First-principles data

[PBEsol] Bi2Te3, neutral Te vacancy (6-fold site) in a sheet, 35-atom cell: electron affinity = 4.27 eV
[HSE06@PBE] Ga₂O₃, (0001) film, thickness of about 9 Å, with substitution of the outermost Ga by Lu: electron affinity = 1.17 eV